Simulation summary

rhombohedral Ba₃CoScO₆ (R3̄c), at a temperature of 300 K by r2SCAN+U → third-order force as a percentage of the second-order force for classical thermal displacements 14, % of heat-carrying phonon scattering from 4ph processes 4, percentage contribution of tunneling to thermal conductivity 6
monoclinic Na₄CoTeO₆ (P2/c), at a temperature of 600 K by r2SCAN+U → lattice thermal conductivity (κ_l) along [100] 1.8 W/(m K), LTC along the b-axis 1.5 W/(m K), LTC along the c-axis 2.2 W/(m K)
CuAlTeS (I212121), electrons by HSE06 + SOC → Seebeck coefficient (1e+18 cm⁻³ doping, 300 K) -318 μV K⁻¹, Seebeck coefficient (1e+19 cm⁻³ doping, 300 K) -140 μV K⁻¹, Seebeck coefficient (1e+20 cm⁻³ doping, 300 K) -39 μV K⁻¹
hexagonal Y₃MnGaS₇ (P6₃), at a temperature of 300 K by DFT (r2SCAN) → median free path ℓ of the phonons that carry heat 37 nm, median heat-carrier speed 2.7 km s⁻¹, median heat-carrier lifetime 10 ps
KNbO(P2O7) (P21/c) by DFT (r2SCAN) → c_V(298 K) 0.623 J g⁻¹ K⁻¹
rhombohedral Zn₃ScAlO₆ (R3m), at a temperature of 600 K by DFT (r2SCAN) → phonon frequency below which 50% of the heat is carried 85 cm^-1, phonon frequency below which 90% of the heat is carried 285 cm^-1
trigonal Pb₃Ga₃Ge₂SbO₁₄ (P321), p-type carriers by HSE06 + SOC → Seebeck coefficient (1e+18 cm⁻³ doping, 300 K) 602 μV K⁻¹, Seebeck coefficient (1e+19 cm⁻³ doping, 300 K) 405 μV K⁻¹, Seebeck coefficient (1e+20 cm⁻³ doping, 300 K) 215 μV K⁻¹, Seebeck coefficient (1e+21 cm⁻³ doping, 300 K) 62 μV K⁻¹
triclinic ordered In₀.₂₅Ga₁.₇₅O₃ (P1̄), at a temperature of 300 K by DFT (r2SCAN) → lattice thermal conductivity 11 W/(m K), κ_lat without phonon-isotope scattering 11 W/(m K), κ_ph with boundary scattering for 100 nm grains 5.7 W/(m K), lattice thermal diffusivity α_L 3.8 mm²/s, isochoric heat capacity per unit volume 2.81 MJ/(m³ K), anharmonic phonon line width in % of frequency (heat-capacity-weighted average) 1.4
orthorhombic VO₂F (Pnma), at a temperature of 300 K by r2SCAN+rVV10 → lattice thermal conductivity 4.7 W/(m K), κ_lat without phonon-isotope scattering 4.7 W/(m K), κ_ph with boundary scattering for 100 nm grains 4.1 W/(m K), lattice thermal diffusivity α_L 1.8 mm²/s, isochoric heat capacity per unit volume 2.56 MJ/(m³ K), anharmonic phonon line width in % of frequency (heat-capacity-weighted average) 2.3
YB3O6 (Ibam) by DFT (r2SCAN) → closest B–O contact distance 1.33 angstrom, closest Y–O contact distance 2.38 angstrom
cubic NaTl₂RhF₆ (Fm3̄m) by DFT (r2SCAN) → averaged Na self-IFC 65 N/m, averaged Tl self-IFC 30 N/m, averaged Rh self-IFC 588 N/m, averaged F self-IFC 109 N/m
La2TeF4 (R-3m), at 300 K by DFT (r2SCAN) → lattice thermal conductivity along the a axis within a single 100 nm grain 2.4 W/(m K), b-axis κ_ph within one 100 nm crystallite 2.4 W/(m K), single-grain lattice thermal conductivity κ_l (c axis, 100 nm grain) 1.8 W/(m K)